formula & symmetry & functional & remark & E$_{form}$ [eV per atom] \\
\hline
Co$_{4}$Al$_{3}$Si & #146 & PET-OMat-S (machine-learned potential) & - & -0.49 \\
TaNb$_{3}$As$_{2}$N$_{2}$ & #8 & LDA & doubtful: it includes the strain energy of another functional's geometry & -0.98 \\